According to r2SCAN+rVV10, one Nb atom on a perfect, vacancy-free 1T-HfSe2 ML sheet (freestanding) (adsorption site, 48-atom periodic sheet) has a HOMO energy relative to the vacuum level on the atom's side of -5.11 eV and a LUMO level, with the atom-side vacuum level as zero of -4.80 eV.

At the HSE06+rVV10 on r2SCAN+rVV10 geometries level, one Sr atom on free-standing monolayer 1H-MoS2 with Nb in place of one Mo (where it lands, in a periodic sheet of 81 atoms) (remark: the spin state depends on the k-mesh) shows a HOMO energy relative to the vacuum level on the atom's side of -3.15 eV and a LUMO level, with the atom-side vacuum level as zero of -2.87 eV.

According to HSE06+rVV10 on r2SCAN+rVV10 geometries, one Re atom on free-standing monolayer h-BN with a Stone-Wales defect (where it lands from above, in a periodic sheet of 72 atoms) has a HOMO energy relative to the vacuum level on the atom's side of -4.82 eV and a LUMO level, with the atom-side vacuum level as zero of -2.48 eV.

According to HSE06+rVV10 on r2SCAN+rVV10 geometries, one Ca atom on a free-standing 1H-MoTe2 sheet with an O impurity on one Te site of the upper surface (adsorption from the upper side, 63 sheet atoms per supercell) has a HOMO energy relative to the vacuum level on the atom's side of -4.29 eV and a LUMO level, with the atom-side vacuum level as zero of -3.30 eV.

At the HSE06+rVV10 on r2SCAN+rVV10 geometries level, one Pb atom on free-standing monolayer 1H-MoTe2 with O in place of one Te of the upper face (where it lands from above, in a periodic sheet of 63 atoms) shows a HOMO energy relative to the vacuum level on the atom's side of -4.18 eV and a LUMO level, with the atom-side vacuum level as zero of -3.64 eV.

According to r2SCAN+rVV10, one Ta atom on free-standing monolayer h-BN with a single B vacancy, at 4% biaxial tension (adsorption site, 71-atom periodic sheet) has a HOMO energy relative to the vacuum level on the atom's side of -3.12 eV and a LUMO level, with the atom-side vacuum level as zero of -2.47 eV.

At the r2SCAN+rVV10 level, single Sr atom on suspended h-BN monolayer with a tetravacancy centred on one N whose 6 edge atoms are each terminated by one H (adsorption site, 74-atom periodic sheet) shows a HOMO energy relative to the vacuum level on the atom's side of -3.39 eV and a LUMO level, with the atom-side vacuum level as zero of -1.74 eV.

At the r2SCAN+rVV10 level, one Pb atom on free-standing monolayer 1H-MoS2 with two neighbouring empty S columns (where it lands, in a periodic sheet of 77 atoms) shows a HOMO energy relative to the vacuum level on the atom's side of -5.60 eV and a LUMO level, with the atom-side vacuum level as zero of -5.01 eV.

At the HSE06+rVV10 on r2SCAN+rVV10 geometries level, one Sc atom on a perfect, vacancy-free 1T-HfS2 ML sheet (freestanding) (adsorption site, 48-atom periodic sheet) (remark: the spin state depends on the k-mesh) shows a HOMO energy relative to the vacuum level on the atom's side of -4.62 eV and a LUMO level, with the atom-side vacuum level as zero of -4.08 eV.

According to HSE06+rVV10 on r2SCAN+rVV10 geometries, one Cs atom on free-standing monolayer 1H-MoS2 with Nb in place of one Mo (where it lands, in a periodic sheet of 81 atoms) has a HOMO energy relative to the vacuum level on the atom's side of -5.15 eV and a LUMO level, with the atom-side vacuum level as zero of -3.01 eV.

At the HSE06+rVV10 on r2SCAN+rVV10 geometries level, one Ca atom on free-standing pristine monolayer 1H-MoSe2 (where it lands, in a periodic sheet of 81 atoms) (remark: the spin state depends on the k-mesh) shows a HOMO energy relative to the vacuum level on the atom's side of -3.73 eV and a LUMO level, with the atom-side vacuum level as zero of -3.45 eV.